Ba2Ga7Sn (space group P-4m2) by PBEsol+SOC → plasma frequency 5.1 eV, Fermi velocity vF (rms) 0.92 ×10⁶ m/s, N(EF) for both spins 0.27 per eV per atom, electron-phonon interaction constant λel-ph 0.40, λtr 0.41, phonon energy ħω where cumulative λtr(ω) reaches λtr/2 10 meV
WCoP2 (space group P63/mmc) by r2SCAN → plasma frequency along the a axis 4.1 eV, ωp (E ∥ c) 5.2 eV
SrAlSi (space group P6̄m2) by r2SCAN → plasma frequency 4.0 eV, Fermi velocity vF (rms) 0.63 ×10⁶ m/s, N(EF) for both spins 0.39 per eV per atom, electron-phonon interaction constant λel-ph 0.74, λtr 0.71, phonon energy ħω where cumulative λtr(ω) reaches λtr/2 13 meV
Ti₈ON₇ (space group Fm3̄m) by r2SCAN → plasma frequency 4.6 eV, Fermi velocity vF (rms) 0.45 ×10⁶ m/s, logarithmic moment ωln of the Eliashberg function 34 meV, λ-weighted rms phonon frequency √⟨ω²⟩ 42 meV, λ⟨(ħω)²⟩ 1100 meV², phonon energy at which the cumulative electron-phonon coupling λ(ω) reaches half its total 31 meV
thiospinel nickel cobalt sulfide by r2SCAN → plasma frequency 2.7 eV, Fermi velocity vF (rms) 0.30 ×10⁶ m/s, logarithmic moment ωln of the Eliashberg function 25 meV, λ-weighted rms phonon frequency √⟨ω²⟩ 31 meV, λ⟨(ħω)²⟩ 320 meV², phonon energy at which the cumulative electron-phonon coupling λ(ω) reaches half its total 29 meV
rock-salt thorium monophosphide by PBEsol+SOC → plasma frequency 5.6 eV, Fermi velocity vF (rms) 0.65 ×10⁶ m/s, N(EF) for both spins 0.69 per eV per atom, electron-phonon interaction constant λel-ph 0.32, λtr 0.37, phonon energy ħω where cumulative λtr(ω) reaches λtr/2 13 meV
Mg₃Ir (space group P6₃cm) by r2SCAN → plasma frequency 4.5 eV, Fermi velocity vF (rms) 0.65 ×10⁶ m/s, N(EF) for both spins 0.33 per eV per atom, electron-phonon interaction constant λel-ph 0.23, λtr 0.23, phonon energy ħω where cumulative λtr(ω) reaches λtr/2 12 meV
trigonal barium disilicide by r2SCAN → plasma frequency along the a axis 3.7 eV, ωp (E ∥ c) 2.9 eV
SrPt5 (space group P6/mmm) by PBEsol+SOC → plasma frequency 4.1 eV, Fermi velocity vF (rms) 0.49 ×10⁶ m/s, N(EF) for both spins 0.50 per eV per atom, electron-phonon interaction constant λel-ph 0.30, λtr 0.34, phonon energy ħω where cumulative λtr(ω) reaches λtr/2 9.9 meV
SmCuPb (space group P6₃mc) by r2SCAN → plasma frequency along the a axis 2.1 eV, ωp (E ∥ c) 1.2 eV
Pr₃TiSb₅ (space group P6₃/mcm) by r2SCAN → plasma frequency 3.3 eV, Fermi velocity vF (rms) 0.54 ×10⁶ m/s, N(EF) for both spins 0.38 per eV per atom, electron-phonon interaction constant λel-ph 0.43, λtr 0.51, phonon energy ħω where cumulative λtr(ω) reaches λtr/2 12 meV
LaOsSi₃ (space group I4mm) by PBEsol+SOC → plasma frequency along the a axis 3.5 eV, ωp (E ∥ c) 4.6 eV
rock-salt yttrium arsenide (space group Fm3̄m) by r2SCAN → plasma frequency 1.7 eV, Fermi velocity vF (rms) 0.61 ×10⁶ m/s, logarithmic moment ωln of the Eliashberg function 20 meV, λ-weighted rms phonon frequency √⟨ω²⟩ 22 meV, λ⟨(ħω)²⟩ 45 meV², phonon energy at which the cumulative electron-phonon coupling λ(ω) reaches half its total 22 meV
ZrTi₂Ni₉ (space group R3̄m) by r2SCAN → plasma frequency 2.0 eV, Fermi velocity vF (rms) 0.27 ×10⁶ m/s, logarithmic moment ωln of the Eliashberg function 23 meV, λ-weighted rms phonon frequency √⟨ω²⟩ 27 meV, λ⟨(ħω)²⟩ 61 meV², phonon energy at which the cumulative electron-phonon coupling λ(ω) reaches half its total 28 meV
MgAg2Zn (space group Fm-3m) by r2SCAN → plasma frequency 8.9 eV, Fermi velocity vF (rms) 1.42 ×10⁶ m/s, N(EF) for both spins 0.25 per eV per atom, electron-phonon interaction constant λel-ph 0.32, λtr 0.33, phonon energy ħω where cumulative λtr(ω) reaches λtr/2 9.5 meV
Ti4GeSi7 (space group I212121) by r2SCAN → plasma frequency 4.8 eV, Fermi velocity vF (rms) 0.59 ×10⁶ m/s, logarithmic moment ωln of the Eliashberg function 29 meV, λ-weighted rms phonon frequency √⟨ω²⟩ 33 meV, λ⟨(ħω)²⟩ 330 meV², phonon energy at which the cumulative electron-phonon coupling λ(ω) reaches half its total 30 meV
SrSn (space group Cmcm) by PBEsol+SOC → plasma frequency 2.8 eV, Fermi velocity vF (rms) 0.47 ×10⁶ m/s, logarithmic moment ωln of the Eliashberg function 10 meV, λ-weighted rms phonon frequency √⟨ω²⟩ 12 meV, λ⟨(ħω)²⟩ 37 meV², phonon energy at which the cumulative electron-phonon coupling λ(ω) reaches half its total 11 meV
TaRh3Al2 (space group P4/mmm) by r2SCAN → plasma frequency 5.4 eV, Fermi velocity vF (rms) 0.73 ×10⁶ m/s, logarithmic moment ωln of the Eliashberg function 13 meV, λ-weighted rms phonon frequency √⟨ω²⟩ 16 meV, λ⟨(ħω)²⟩ 85 meV², phonon energy at which the cumulative electron-phonon coupling λ(ω) reaches half its total 12 meV
L12 Fe₃Ga by PBEsol → plasma frequency of the majority-spin carriers 2.6 eV, majority-spin density of states at the Fermi level 0.31 per eV per atom, e–ph coupling parameter λ_maj of majority-spin electrons 0.16, spin-resolved λtr for the majority channel 0.20, ωp for minority-spin electrons 2.0 eV, minority-spin density of states at the Fermi level 0.18 per eV per atom
Ti₃TaAl₂C₂ (space group P3m1) by r2SCAN → plasma frequency 3.3 eV, Fermi velocity vF (rms) 0.42 ×10⁶ m/s, logarithmic moment ωln of the Eliashberg function 31 meV, λ-weighted rms phonon frequency √⟨ω²⟩ 40 meV, λ⟨(ħω)²⟩ 310 meV², phonon energy at which the cumulative electron-phonon coupling λ(ω) reaches half its total 31 meV
Zr₃Ni₄Ge₄ (space group Immm) by r2SCAN → plasma frequency 1.8 eV, Fermi velocity vF (rms) 0.25 ×10⁶ m/s, N(EF) for both spins 0.30 per eV per atom, electron-phonon interaction constant λel-ph 0.21, λtr 0.16, phonon energy ħω where cumulative λtr(ω) reaches λtr/2 19 meV
NdNiC₂ (space group Amm2) by r2SCAN → plasma frequency along the a axis 4.2 eV, plasma frequency along the b axis 2.7 eV, ωp (E ∥ c) 2.3 eV
mitrofanovite Pt₃Te₄ by PBEsol+SOC → plasma frequency along the a axis 4.9 eV, ωp (E ∥ c) 3.0 eV
Sr5Al9 (space group R-3m) by r2SCAN → plasma frequency 3.2 eV, Fermi velocity vF (rms) 0.50 ×10⁶ m/s, logarithmic moment ωln of the Eliashberg function 20 meV, λ-weighted rms phonon frequency √⟨ω²⟩ 23 meV, λ⟨(ħω)²⟩ 180 meV², phonon energy at which the cumulative electron-phonon coupling λ(ω) reaches half its total 22 meV